An O atom (of a hydroxyl; neighbours Zn at 1.98 Å (which has 4 O), Zn at 2.12 Å (4 O), Zn at 2.25 Å (3 O); H at 0.994 Å; 0.99 Å from the defect) at interstitial H (charge -1; as a hydroxyl; nearest metals Zn at 2.5 Å, Zn at 2.5 Å, Zn at 2.8 Å, Zn at 2.9 Å and Ga at 3.0 Å) in Ga-Zn-O in the amorphous phase (Ga:Zn at. ratio 1:5) was studied in LAK on r²SCAN geometries (remark: such values missed their lab check; a learned potential made the glass; metals trap two of the electrons, and in HSE06 such forms are almost never as stable as charge +1; includes a lasting rearrangement of the glass), where its ¹⁷O quadrupole coupling constant (C_Q) equals -4.38 MHz and its asymmetry parameter η of the electric field gradient tensor equals 0.44.